Calculated properties

r2SCAN run on ordered Sc2PSe0.5S0.5 (C2/c) finished: formation energy per atom = -1.92 eV atom⁻¹
r2SCAN run on Zr3Pd3Zn2Al (Amm2), neutral native Pd interstitial (Pd_i), 27-atom supercell finished: density of states within about 0.4 eV of the Fermi energy = 0.570 states/eV per atom
HISS run on Si2GeSn (P-3m1) finished: calculated largest eigenvalue gap in the neighborhood of the Fermi level = 0.713 eV, calculated energy gap between occupied and unoccupied states = 0.713 eV
HSE06 run on Fr4OCl2 (I4/mmm), (100) face, film thickness 8.7 Å finished: VBM depth below vacuum = 2.61 eV
optB88-vdW run on Rh5NiIn6 (P2/m), (001) face, film thickness 13.7 Å (remark: doubtful: it includes the strain energy of another functional's geometry) finished: surface energy per unit area = 1.11 J/m2
vdW-DF-cx run on Mg3RuZn8 (P3m1), neutral Mg vacancy (next to 4 Mg and 12 Zn), 36-atom cell finished: density of states within about 0.4 eV of the Fermi energy = 0.275 states/eV per atom
r2SCAN+rVV10 run on Ta2Nb2CN (P3m1), (11-20) surface, 6.2 Å film finished: surface energy per unit area = 3.51 J/m2
HSE06 run on Pb3Sn2SeTe4 (Imm2), (010) face, film thickness 12.6 Å finished: VBM depth below vacuum = 4.48 eV
MGGAC run on ScGa3Al2N6 (R3), substitutional P impurity at the N site (P_N) (site 2 of 4), 1/24 substitution finished: calculated largest eigenvalue gap in the neighborhood of the Fermi level = 3.359 eV, calculated energy gap between occupied and unoccupied states = 3.359 eV
r2SCAN run on Ca4Au3Sb (I4/mmm), neutral Ca vacancy (V_Ca), 32-atom supercell finished: average displacement of first-nearest-neighbor atoms away from the defect site = 0.051 Å, largest atomic shift in the host crystal = 0.764 Å
PET-OMAD-S (machine-learned potential) run on ordered Hf0.25Zr0.75Si2 (Cm) finished: mean atomic volume = 16.2 Å³/atom
PBEsol run on KIBr2 (R-3m) finished: minimum optical phonon frequency ω_min at the Γ point (imaginary modes negative) = 52.74 cm^-1
PBEsol run on Hf4C3O (Cmmm), substitutional N impurity at the C site (N_C) (site 1 of 2), 1/12 substitution finished: energy of substitution = -1.63 eV
HSE06 run on Ca3Zn (Cmcm), neutral Ca vacancy (V_Ca) (6-fold site), 24-atom supercell finished: density of states within about 0.4 eV of the Fermi energy = 0.813 states/eV per atom
PBEsol run on MgTlO6I (P312), (11-20) face, film thickness 7.8 Å finished: electron affinity (EA) = 6.97 eV
rMS-RPBEl run on TiRu2RhAl2 (P4mm) finished: density of states within about 0.4 eV of the Fermi energy = 0.380 states/eV per atom
PET-OMat-S+D3(BJ) (machine-learned potential) run on gallium monosulfide (R-3m), substitutional Te impurity at the Ga site (Te_Ga), 1/14 substitution finished: energy of substitution = 3.24 eV
r2SCAN run on La6Pd3PtGe4 (C2) finished: density of states within about 0.4 eV of the Fermi energy = 0.723 states/eV per atom, mixing enthalpy with respect to Immm La3Pd2Ge2 and Immm La3Pt2Ge2 = 0.892 meV per atom
r2SCAN run on InCuGa2O4 (P-1) finished: density of states within about 0.4 eV of the Fermi energy = 0.098 states/eV per atom
r2SCAN run on Cd6S4SeTe (R3), neutral Cd vacancy (V_Cd) (next to 4 S), 24-atom supercell finished: average displacement of first-nearest-neighbor atoms away from the defect site = 0.031 Å, largest atomic shift in the host crystal = 0.112 Å
r2SCAN run on Mg3RhPd2Ga3 (P-62m), neutral Mg vacancy (V_Mg), vs. pure elements, 27 atoms/cell finished: energy of formation = 1.75 eV
PBEsol run on Ti2IrPdCu2Al2 (P-4m2), substitutional Fe impurity at the Pd site (Fe_Pd), 1/4 substitution finished: density of states within about 0.4 eV of the Fermi energy = 0.595 states/eV per atom
r2SCAN+rVV10 run on ordered Cd0.6Zn0.4S0.4Te0.6 (Imm2) finished: orientationally averaged effective hole mass (harmonic average) = 0.278 mₑ
r2SCAN+SOC run on RhPtGe2 (Pmn21), (010) face, film thickness 11.1 Å (remark: doubtful: it includes the strain energy of another functional's geometry) finished: surface energy per unit area = 2.03 J/m2
vdW-DF3-opt2 run on La3Pd2Si2N3 (I4/mmm) finished: density of states within about 0.2 eV of the Fermi energy = 0.388 states/eV per atom
HSE06 run on Ga5Al2As6Sb (R3m), neutral Ga vacancy (V_Ga) (site 5 of 5), 42-atom supercell (remark: doubtful) finished: M_tot per cell = 1 μ_B, largest on-site spin moment = 0.195 μ_B
rev-vdW-DF2 run on Zr2TiSe6 (P-31m) (remark: doubtful: it includes the strain energy of another functional's geometry) finished: formation energy per atom = -1.27 eV atom⁻¹
SevenNet-0 (machine-learned potential) run on Y3Pt2Ag3 (P-62m) finished: mean atomic volume = 22.5 Å³/atom
MS-PBEl run on ordered Mg0.8Zn0.2Rh (P4/mmm), (110) face, film thickness 8.7 Å finished: density of states within about 0.2 eV of the Fermi energy = 0.617 states/eV per atom
HISS run on Zr3Ta2C5, slab cut parallel to the (100) plane, ≈14-Å-thick layer, film plane {211} in the underlying cubic frame, outermost Ta exchanged for Cr finished: density of states within about 0.2 eV of the Fermi energy = 0.189 states/eV per atom, spin polarisation in the vicinity of the Fermi level = 33.29 %, largest on-site spin moment = 2.512 μ_B
HSE06 run on LaZrNbN3 (P21/m), (100) surface, 11.2 Å film (remark: doubtful: it includes the strain energy of another functional's geometry) finished: surface energy per unit area = 2.20 J/m2
PBEsol run on ErAl3B4O12 (R32), neutral B vacancy (site 2 of 2), 40-atom cell, from the pure elements finished: energy of formation = 10.40 eV